Within r²SCAN, Ca2Au5Ga4 (Fmmm) is found to have a DOS at the Fermi level (SOC included) of 0.34 per eV per atom. Within r²SCAN, LaCu2SbAs (P4/nmm, no. 129) is found to have a DOS at the Fermi level (SOC included) of 0.20 per eV per atom. Y2PdSb2 (P63mc, no. 186) was studied in r2SCAN+rVV10, where its DOS at the Fermi level (SOC included) equals 0.10 per eV per atom. Within r²SCAN, Ta4Nb4W (I4/mmm) is found to have a DOS at the Fermi level (SOC included) of 1.15 per eV per atom and an E_coh with spin-orbit coupling of 7.04 eV per atom. In5Ga2Sn4 (C2/m, no. 12) was studied in r²SCAN, where its DOS at the Fermi level (SOC included) equals 0.42 per eV per atom. Within r²SCAN, Sr2ZnReO6 (I4/m, no. 87) is found to have a DOS at the Fermi level (SOC included) of 0.24 per eV per atom. PdAu6Sn (P-6m2, no. 187) was studied in r²SCAN, where its DOS at the Fermi level (SOC included) equals 0.32 per eV per atom. MgAu8Al2 (C2/m, no. 12) was studied in r²SCAN, where its DOS at the Fermi level (SOC included) equals 0.22 per eV per atom. Within r²SCAN, Ti4Au3Sn2 (C2/m) is found to have a DOS at the Fermi level (SOC included) of 0.34 per eV per atom. Within r²SCAN, Ca2Pd3AuSb4 (P-4m2, no. 115) is found to have a DOS at the Fermi level (SOC included) of 0.32 per eV per atom. Within r²SCAN, Mg3PtBi (P21/m, no. 11) is found to have a DOS at the Fermi level (SOC included) of 0.26 per eV per atom. Ni15Al4Sn (P4/mmm, no. 123) was studied in r²SCAN, where its DOS at the Fermi level (SOC included) equals 0.56 per eV per atom. CoIr4 (I4/m, no. 87) was studied in r²SCAN, where its DOS at the Fermi level (SOC included) equals 0.81 per eV per atom and its E_coh with spin-orbit coupling equals 6.04 eV per atom. Within r²SCAN, Ag2Au8Al (C2/m) is found to have a DOS at the Fermi level (SOC included) of 0.28 per eV per atom. Within r²SCAN, K8Tl11 (R-3c, no. 167) is found to have a DOS at the Fermi level (SOC included) of 0.46 per eV per atom. Within r²SCAN, BaBiO3 (Imma) is found to have a DOS at the Fermi level (SOC included) of 0.18 per eV per atom. Cs3Pb2Cl9 (P-3m1, no. 164) was studied in r2SCAN+rVV10, where its DOS at the Fermi level (SOC included) equals 0.04 per eV per atom. Pb6Sb2AsI3 (C2/m, no. 12) was studied in r2SCAN+rVV10, where its DOS at the Fermi level (SOC included) equals 0.04 per eV per atom. AgTe2 (Pa-3, no. 205) was studied in r2SCAN+rVV10, where its DOS at the Fermi level (SOC included) equals 0.61 per eV per atom. Within r²SCAN, Hf6ZrNb (Amm2) is found to have a DOS at the Fermi level (SOC included) of 0.85 per eV per atom and an E_coh with spin-orbit coupling of 5.93 eV per atom. KCuAm2S4 (Cmcm) was studied in r²SCAN, where its DOS at the Fermi level (SOC included) equals 0.82 per eV per atom. Within r²SCAN, CrPd2Au6 (C2/m, no. 12) is found to have a DOS at the Fermi level (SOC included) of 0.38 per eV per atom. CsUSeS (R3m) was studied in r2SCAN+rVV10, where its DOS at the Fermi level (SOC included) equals 0.14 per eV per atom. HfRhPtAu (I-4m2, no. 119) was studied in r²SCAN, where its DOS at the Fermi level (SOC included) equals 0.37 per eV per atom.